According to rev-vdW-DF2, Ge4SSe2Te [Pm] has a volume per atom of 24 Å³/atom.